Task: estimate the r2SCAN+rVV10 result for a single Cu adatom on a 1-ML pseudomorphic Ni overlayer on Co(0001) (remark: not checked against measurements; the added element's arrangement is assumed).
Answer: ΔE_hop, easy direction 0.061 eV

Task: estimate the RPBE result for a Bi monomer on Ir(111) (remark: the same calculation in r2SCAN+rVV10 missed its lab check on barriers).
Answer: ΔE_hop, easy direction 0.228 eV

Q: What does DFT (PBEsol) give for a single Mo adatom on the Cu(100) surface whose outermost layer is one-quarter Al (remark: not checked against measurements; the added element's arrangement is assumed)?
A: The ΔE_hop, easy direction is 0.664 eV and the activation barrier for atomic exchange between the adatom and the surface layer is 0.374 eV.

Q: What does DFT (PBEsol) give for a single Ru adatom on a pseudomorphic two-layer Ir film on Ru(0001) (remark: not checked against measurements; functionals disagree on its spin; the added element's arrangement is assumed)?
A: The ΔE_hop, easy direction is 0.430 eV.

Q: What does DFT (PBEsol) give for an isolated Mo adatom on Mo(110) with in-surface Si at a concentration of 1/4 ML (remark: not checked against measurements; the added element's arrangement is assumed)?
A: The ΔE_hop, easy direction is 0.880 eV and the activation barrier for atomic exchange between the adatom and the surface layer is 0.818 eV.

Q: What does DFT (PBEsol) give for a lone iridium adatom on otherwise adsorbate-free β-Si3N4(0001) (remark: the same calculation in r2SCAN+rVV10 missed its lab check on barriers; the surface is metastable, as it has a lower form)?
A: The ΔE_hop, easy direction is 2.929 eV.

Task: estimate the RPBE result for one Ru atom coadsorbed with 0.25 monolayer of C on Rh(111) (remark: not checked against measurements; the adatom is metastable, as it's lower once it enters or rearranges the surface; the added element's arrangement is assumed).
Answer: ΔE_hop, easy direction 1.768 eV

Q: What does DFT (PBEsol) give for a Cl monomer on W(110) (remark: the same calculation in r2SCAN+rVV10 missed its lab check on barriers)?
A: The ΔE_hop, easy direction is 0.218 eV.